First-principles data

Task: estimate the r2SCAN result for a-InGaZnO (In:Ga:Zn = 1:4:1) with one O atom replaced by N (site: O, original coordination: 3 Ga (1.83, 1.87, 1.97 Å), Fermi level: CBM, reference states: ½N₂ and ½O₂) (remark: a learned potential made the glass; not checked against measurements, and a related check on crystals missed; one site in one model).
Answer: formation energy (charge +1) 6.02 eV and formation energy (charge -1) 3.80 eV

Task: estimate the HSE06 result for V_O–2H complex near the interface of a-Al₂O₃ on a-InGa₃Zn₂O₈ (1.1 Å into the a-InGa₃Zn₂O₈ from interface 1) (remark: one site in one model; one charge is only metastable; includes a wider rearrangement of the stack; this method missed its lab check).
Answer: transition level above valence band of amorphous InGa3Zn2O8 (+2/+1) 5.68 eV